First-principles data

| crystal | functional | interface energy [J/m²] |
|---|---|---|
| GdSi₂ contact on ZnS(110) | r²SCAN | -0.90 |